Relaxed structures from a DFT study of the gas-phase abstraction Co(Me-amd)2 + CH3 → Co(CH3NC(CH3)NCH2)(Me-amd) + CH4; Me-amd: N,N'-dimethylacetamidinate

They can include metastable forms and fragments. Learned potentials proposed many of the starting structures.

A free molecule (8 C, 1 Co, 17 H and 4 N atoms, triplet), relaxed in ωB97X-D3(BJ):
30
pbc="F F F"
Co 0.112 -0.533 0.401
C 1.252 -2.147 0.746
H 1.447 -2.127 1.83
H 0.883 -3.09 0.332
N 2.031 -1.395 -0.089
C 2.538 -0.217 0.422
C 3.903 0.221 -0.031
H 3.862 1.222 -0.488
H 4.58 0.284 0.837
H 4.309 -0.497 -0.753
N 1.754 0.48 1.188
C 2.155 1.77 1.711
H 1.389 2.13 2.411
H 3.117 1.72 2.249
H 2.254 2.519 0.905
C -0.837 0.79 -2.573
H -1.279 0.114 -3.329
H -1.328 1.777 -2.677
H 0.221 0.925 -2.844
N -0.909 0.264 -1.231
C -2.046 -0.037 -0.633
C -3.419 0.164 -1.222
H -4.043 0.753 -0.533
H -3.384 0.674 -2.192
H -3.915 -0.811 -1.355
N -1.866 -0.569 0.58
C -2.969 -1.001 1.402
H -2.577 -1.436 2.332
H -3.592 -1.777 0.916
H -3.644 -0.17 1.69

A free molecule (8 C, 1 Co, 17 H and 4 N atoms, quintet), relaxed in ωB97X-D3(BJ):
30
pbc="F F F"
Co -0.001 0.077 0.066
C -0.558 2.443 2.231
H -0.15 2.961 3.104
H -1.523 2.744 1.823
N 0.099 1.435 1.631
C 1.288 0.937 2.007
C 2.048 1.467 3.187
H 2.269 2.538 3.046
H 2.992 0.931 3.344
H 1.437 1.381 4.101
N 1.672 -0.058 1.201
C 2.908 -0.777 1.383
H 2.963 -1.292 2.361
H 2.993 -1.547 0.603
H 3.798 -0.124 1.298
C -0.02 0.852 -3.163
H 0.369 0.153 -3.927
H -0.871 1.4 -3.608
H 0.771 1.588 -2.964
N -0.365 0.192 -1.925
C -1.291 -0.755 -1.833
C -2.112 -1.281 -2.981
H -1.848 -0.807 -3.934
H -1.971 -2.369 -3.074
H -3.181 -1.108 -2.784
N -1.426 -1.201 -0.588
C -2.376 -2.229 -0.237
H -3.42 -1.941 -0.461
H -2.178 -3.188 -0.752
H -2.315 -2.421 0.844

A free molecule (8 C, 1 Co, 17 H and 4 N atoms, singlet), relaxed in ωB97X-D3(BJ):
30
pbc="F F F"
Co 0.276 0.045 -0.18
C 1.356 -1.331 -0.877
H 1.095 -1.698 -1.875
H 1.547 -2.112 -0.125
N 2.156 -0.194 -0.873
C 2.515 0.218 0.396
C 3.848 0.862 0.635
H 3.729 1.862 1.083
H 4.435 0.252 1.341
H 4.398 0.945 -0.31
N 1.564 0.098 1.274
C 1.675 0.555 2.641
H 0.809 0.195 3.214
H 2.59 0.176 3.125
H 1.686 1.657 2.699
C -2.318 -0.086 1.645
H -3.261 0.489 1.706
H -2.58 -1.162 1.681
H -1.743 0.141 2.555
N -1.535 0.273 0.489
C -1.995 0.124 -0.755
C -3.42 -0.22 -1.091
H -3.613 -1.276 -0.839
H -4.115 0.392 -0.498
H -3.633 -0.074 -2.157
N -1.006 0.256 -1.618
C -1.106 -0.041 -3.024
H -0.148 0.203 -3.507
H -1.886 0.56 -3.525
H -1.319 -1.108 -3.229

The reactants' complex (9 C, 1 Co, 21 H and 4 N atoms, triplet), relaxed in ωB97X-D3(BJ):
35
pbc="F F F"
Co -0.036 -0.813 0.367
C 0.964 2.067 1.462
H 1.283 2.615 0.555
H 1.572 2.429 2.312
H -0.081 2.342 1.663
N 1.038 0.635 1.308
C 2.13 0.009 0.917
C 3.491 0.634 0.777
H 4.282 -0.088 1.026
H 3.594 1.516 1.422
H 3.644 0.951 -0.268
N 1.849 -1.251 0.562
C 2.807 -2.125 -0.069
H 2.319 -3.083 -0.298
H 3.661 -2.346 0.597
H 3.211 -1.72 -1.017
C -3.056 -0.808 1.232
H -3.828 -0.04 1.418
H -3.525 -1.617 0.638
H -2.779 -1.234 2.208
N -1.883 -0.26 0.599
C -1.932 0.525 -0.483
C -3.187 1.245 -0.908
H -3.931 0.517 -1.268
H -2.99 1.964 -1.713
H -3.634 1.78 -0.056
N -0.778 0.563 -1.102
C -0.486 1.453 -2.199
H -1.112 1.258 -3.091
H 0.562 1.312 -2.505
H -0.606 2.521 -1.932
C -0.59 -2.501 -0.427
H -0.454 -3.291 0.33
H -1.624 -2.486 -0.792
H 0.104 -2.675 -1.266
